DFT results

Crystal  System  Theory  Remark  Work function of the uncoated surface [eV]
bare Ir(111) substrate  ordered monolayer of the phosphonic acid C11H25O3P (R-PO(OH)2 → RPO3H* + ½ H2, R = undecyl), 3.93 molecules per nm², 1 per cell  rev-vdW-DF2  not checked against measurements  5.78
bare Ag(111)  ordered monolayer of the thiol C11H24OS (R-SH → RS* + ½ H2, R = 11-hydroxyundecyl), 3.97 molecules per nm², 2 per cell  optB88-vdW on rev-vdW-DF2 geometries  not checked against measurements; noisy by about 0.05 eV  4.81
bare Cu(110) substrate  ordered monolayer of the amine C6H7N (R-NH2 → RNH2*, R = phenyl), 3.19 molecules per nm², 2 per cell  rev-vdW-DF2  not checked against measurements  4.73
bare Al(111) substrate  ordered monolayer of the alkyne C14H26 (R-C≡CH → RCC* + ½ H2, R = dodecyl), 4.15 molecules per nm², 2 per cell  r2SCAN+rVV10 on rev-vdW-DF2 geometries  not checked against measurements  4.15
clean NiAl(110)  ordered monolayer of the carboxylic acid C7HF5O2 (R-COOH → RCOO* + ½ H2, R = pentafluorophenyl), 4.33 molecules per nm², 2 per cell  optB88-vdW on rev-vdW-DF2 geometries  not checked against measurements; noisy by about 0.05 eV  4.88
bare Pt(111)  ordered monolayer of the carboxylic acid C13H10O2 (R-COOH → RCOO* + ½ H2, R = biphenyl-4-yl), 4.28 molecules per nm², 2 per cell  optB88-vdW on rev-vdW-DF2 geometries  not checked against measurements; noisy by about 0.05 eV  5.98
clean RuO2(110)  ordered monolayer of the sulfonic acid C8H18O3S (R-SO3H → RSO3* + H*, R = octyl, H* on a surface anion), 3.4 molecules per nm², 2 per cell  rev-vdW-DF2  not checked against measurements; r2SCAN+rVV10's magnetism here may be an artefact  5.68
bare Mo(110) substrate  ordered monolayer of the phosphonic acid C7H9O3P (R-PO(OH)2 → RPO3H* + ½ H2, R = benzyl), 3.58 molecules per nm², 1 per cell  optB88-vdW on rev-vdW-DF2 geometries  not checked against measurements; noisy by about 0.05 eV  4.84
bare Ta(110) substrate  ordered monolayer of the thiol C18H38S (R-SH → RS* + ½ H2, R = octadecyl), 4.35 molecules per nm², 1 per cell  optB88-vdW on rev-vdW-DF2 geometries  not checked against measurements; noisy by about 0.05 eV  4.99